| formula | symmetry | system | theory | remark | E<sub>seg</sub> at the site nearest the fault plane, negative for binding [eV] |
|---|---|---|---|---|---|
| Ta | Im-3m | Ta-site In at the energy barrier top for 1/2[1-11] shear on (110) | PBEsol on r2SCAN geometries | not checked against measurements | 0.007 |